Computed values

Formula & Symmetry & Case & Functional & Result \\
\hline
Ni$_3$Cu$_3$Al$_2$ & R$\bar{3}$m, #166 & using the Ni$_3$Cu$_3$Sn$_2$ cell parameters & GGA-PBEsol & electronic density of states near the Fermi level (within about 0.2 eV) 0.582 states/eV per atom \\
ordered Sn$_{0.125}$Ge$_{0.75}$Si$_{0.125}$ & Cm, #8 & (001) biaxial strain, ε$_∥$ = +3%, ε$_⊥$ = 0 & GFN1-xTB (tight binding) & electronic density of states near the Fermi level (within about 0.2 eV) 0.062 states/eV per atom; ΔE vs. the undeformed cell 19.98 meV per atom; ⟨σ$_∥$⟩ (tension positive) 3.937 GPa \\
Ni$_2$OSI$_2$ & Pmm2, #25 & using the Ni$_2$OSBr$_2$ cell parameters & optB88-vdW & electronic density of states near the Fermi level (within about 0.2 eV) 0.657 states/eV per atom \\
ordered Ta$_{0.75}$Nb$_{0.25}$Se$_2$ & - & ultrathin sheet & DFT-LDA & electronic density of states near the Fermi level (within about 0.2 eV) 0.409 states/eV per atom \\